First-principles data

crystal  symmetry  case  theory  remark  substitution energy E$_{sub}$ [eV]
WNbSe$_4$  Pmma  substitutional antimony on the selenium site (SbSe) (next to 1 Nb and 2 W), site fraction 1/16  PET-OMat-S (machine-learned potential)  doubtful: it includes the strain energy of another functional's geometry  2.01